| Crystal | Space group | Case | Method | Remark | Result |
|---|---|---|---|---|---|
| In3Al3N4P2 | P1, #1 | - | hybrid DFT (HSE06) | - | calculated HOMO-LUMO gap 0.031 eV |
| L12 TaRh3(111) slab | Pm-3m, #221 | slab thickness = 6.7 Å | optPBE-vdW | - | calculated VBM–CBM gap 0.00 eV |
| HfTa2SnSe8 | P2/m, #10 | neutral Ta self-interstitial, 36-atom simulation cell | optB88-vdW | - | density of electronic states g(E) within roughly 0.4 eV on either side of the Fermi level 0.308 states/eV per atom |
| layered perovskite distrontium ruthenate | - | O-site P (next to 1 Ru), substituted fraction x = 1/20 | DFT-LDA | - | density of electronic states g(E) within roughly 0.4 eV on either side of the Fermi level 0.584 states/eV per atom |
| Mg14InBi | P-6m2, #187 | neutral He interstitial defect, 48 atoms per supercell, pure elements as reference | DFT (PBEsol) | - | defect formation enthalpy ΔHf 1.67 eV |
| InSe2 | C2/m, #12 | isolated sheet, 3L | rVV10 | - | energy of cleavage 0.41 J/m² |
| Y2Ru2O7 (yttrium ruthenate) | Fd-3m, #227 | Y-site Sn, substituted fraction x = 1/8 | DFT-LDA | doubtful: the cells may be in different spin or electronic states, so their differences needn't come from the stated change | density of electronic states g(E) within roughly 0.4 eV on either side of the Fermi level 0.645 states/eV per atom; spin polarization near the Fermi level -1.19 %; total spin magnetic moment of the cell 0.286 μ_B; largest local spin magnetic moment μ_spin 0.560 μ_B |
| Hf2WCr3 | R-3m, #166 | Hf-site Zr, 6.25% Zr doping | mBEEF | - | density of electronic states g(E) within roughly 0.4 eV on either side of the Fermi level 0.702 states/eV per atom |